Computed values

At the r2SCAN+D3(BJ) level, a sheet of BiSbSe2Te (two layers, turned 180°, Se over Te) (remark: doubtful: it includes the strain energy of another functional's geometry) shows a binding energy per unit area between the two layers of 0.298 J m-2.
According to MACE-MPA-0+D3(BJ) (machine-learned potential), a 2D slab of Mo1 Se1 Te1 (180°-twisted bilayer, Te-on-Se stacking) has a binding energy per unit area between the two layers of 0.333 J m-2.
According to PBE+D3(BJ), a 2D slab of S1 Se1 Zr1 (180°-twisted bilayer, Se-on-Zr stacking) has a binding energy per unit area between the two layers of 0.376 J m-2.
According to PBE+D3(BJ), a sheet of Bi2Se2Te (two layers, parallel, Se over Se) has a binding energy per unit area between the two layers of 0.218 J m-2.